First-principles data

PBEsol run on cobalt (Fm-3m, No. 225), [011] step on the (100) surface, non-reconstructed (5 -1 1) vicinal slab, 1 ML step height, 6.1 Å terrace width (remark: such dipoles came out smaller than the few measured ones) finished: step dipole moment per repeat unit (positive when it reduces the work function) = 0.093 D